Calculated properties

[MACE-MPA-0 (machine-learned potential)] NbW2MoSe8 in Pmm2, orthorhombic, tellurium dopant on a selenium site (Te_Se) (next to 2 Mo and 1 W), substitution level 1/16 (remark: doubtful: it includes the strain energy of another functional's geometry): substitution energy = 0.59 eV